Simulation summary

amorphous HfO2 on an amorphous Al2O3 substrate, O atom (bonded to 4 Hf at 2.11 to 2.59 Å; 4.5 Å from the defect's centre; 3.4 Å into the amorphous HfO2 from the other interface) at an O vacancy (charge +1; spin moment 1 μB; 4.1 Å into the amorphous HfO2 from the interface) in a stack by PBEsol ΔSCF on HSE06 geometries (remark: atoms' shifts narrowly missed their lab check; one small model of the interface; includes a wider rearrangement of the stack) => O 1s binding energy shift due to initial-state effects, relative to the line averaged over the interior of the amorphous HfO2 before the defect is introduced 0.05 eV, total minus initial-state O 1s BE shift, both measured from the mean line inside the amorphous HfO2 with the defect absent -0.15 eV
hydroxylated m-ZrO2(-111) at a bridging OH coverage of 4.5 nm⁻², O atom (bonded to C, and to Zr of the surface) of intact adsorbed dicobalt hexacarbonyl tert-butylacetylene, at a coverage of 0.75/nm² by r²SCAN ΔSCF on r²SCAN+rVV10 geometries (remark: its lab check passed, but had no case like this; at best metastable, as a reacted form is lower) => initial-state term of ΔEB(O 1s) relative to the substrate line 3.36 eV
model 2 of the amorphous SiO2/amorphous InGaZnO4 heterostructure, O atom (bonded to 2 Ga at 1.84 to 1.86 Å and 1 Zn at 2.06 Å; 2.6 Å from the defect's centre; 3.3 Å into the amorphous InGaZnO4 from the interface) at an O vacancy with 2 N in place of 2 O beside it (charge +5; spin moment 1 μB; 4.0 Å into the amorphous InGaZnO4 from the interface) in a stack by PBEsol ΔSCF on HSE06 geometries (remark: atoms' shifts narrowly missed their lab check; one small model of the interface; includes a wider rearrangement of the stack; an unsure alignment; atoms move off their sites; the defect has rebonded away from its first site) => O 1s binding energy shift due to initial-state effects, relative to the line averaged over the interior of the amorphous InGaZnO4 before the defect is introduced 1.14 eV, total minus initial-state O 1s BE shift, both measured from the mean line inside the amorphous InGaZnO4 with the defect absent 0.06 eV
hydroxylated α-cristobalite SiO2(101) (single silanols, 4.9 OH/nm²), O atom (in Cl2HO3Si; bonded to 2 O) of the adsorbed product of the step O-SiHCl2* + O3 → O-SiCl2(OOOH)* (earlier: SiHCl3 binds at O-H and loses Cl as HCl), at a coverage of 0.61/nm² by r²SCAN ΔSCF on r²SCAN+rVV10 geometries (remark: its lab check passed, but had no case like this; the product may have lower forms) => initial-state term of ΔEB(O 1s) relative to the substrate line 3.40 eV